{"compound": "SiH3SiH2SiH2 adsorbed on Si-terminated CoSi2(111) precovered with 2.7 Me-amd per nm²", "system": "1.49 nm² cell, Me-amd: N,N'-dimethylacetamidinate", "method": "rev-vdW-DF2", "remark": "the layer has a lower arrangement that the search missed", "nearest surface Co distance from adsorbate Si [Å]": 2.34, "shortest bond from adsorbate Si to surface Si [Å]": 2.68, "maximum Si-H bond length within the adsorbate [Å]": 1.53, "length of the longest Si-Si bond within the adsorbed species [Å]": 2.36}
{"compound": "SiH2I adsorbed on Co/Si-terminated CoSi(100) precovered with 0.6 iPr-dad per nm²", "system": "1.56 nm² cell, iPr-dad: 1,4-diisopropyl-1,4-diazabutadiene", "method": "rev-vdW-DF2", "nearest surface Co distance from adsorbate Si [Å]": 2.22, "shortest bond from adsorbate Si to surface Si [Å]": 2.62, "nearest surface Co distance from adsorbate H [Å]": 1.58, "nearest surface Co distance from adsorbate I [Å]": 2.64, "nearest surface Si distance from adsorbate I [Å]": 3.09, "maximum Si-H bond length within the adsorbate [Å]": 1.75}